Computed values

| Compound | Symmetry | Theory | Result |
|---|---|---|---|
| Ca₂NiCuGa | Imm2, No. 44 | r2SCAN meta-GGA | Ga 4p PDOS per atom integrated over occupied states 3.2; DOS-weighted average of E − EF over occupied Ga 4p states -2.30 eV |
| Co₂PdS₄ | Fd3̄m, No. 227 | r2SCAN meta-GGA | cell volume per atom 15 Å³/atom |